First-principles data

At the transition-state theory on RPBE//r2SCAN+rVV10 level, the ligand transfer F* + CH3COOH → CH3COO* + HF, which hands CH3COO to a top Zn atom (originally bonded to 4 F and 1 O) on fluorinated (10-10)-oriented wurtzite ZnO, fluorine areal density 11.9×10¹⁴ cm⁻² (1.34 nm^2 surface supercell) (remark: r2SCAN+rVV10 missed its lab check on barriers; a lower path may exist; the surface is metastable, as it has a lower form) shows a lg(r/s⁻¹) per free surface site at 250 °C, starting from the gas at a pressure of 1 Torr of -5.3 and a lg(r/s⁻¹) per free surface site at 350 °C, starting from the gas at a pressure of 1 Torr of -4.5. At the transition-state theory on RPBE//r2SCAN+rVV10 level, the reaction In-O-H* + SiCl4 → In-O-SiCl3* + HCl (next cycle's ligand exchange; following O-H* + InMe3 → O-InMe2* + CH4 and then O-InMe2* + H2O → O-InMe(OH)* + CH4 and then O-InMe(OH)* + H2O → O-In(OH)2* + CH4; the grafted In is bonded to one O and one OH of the surface) on α-cristobalite SiO₂(101) with a single-silanol surface concentration of 4.9 × 10¹⁴ cm⁻² (slab area 1.63 nm² per cell) (remark: r2SCAN+rVV10 missed its lab check on barriers; a lower path may exist; other bonds change too; the starting surface has a lower form) shows a lg(r/s⁻¹) per vacant site for reaction from the gas phase at 100 °C and 1 Torr of -9.0, a lg(r/s⁻¹) per vacant site for reaction from the gas phase at 200 °C and 1 Torr of -6.9, a lg(r/s⁻¹) per vacant site for reaction from the gas phase at 300 °C and 1 Torr of -5.6, a lg(r/s⁻¹) per vacant site for reaction from the gas phase at 400 °C and 1 Torr of -4.6, a log10 of the rate constant of crossing the barrier from an intermediate in s⁻¹, 100 °C of -0.7 and a log10 of the rate constant of crossing the barrier from an intermediate in s⁻¹, 200 °C of 2.1.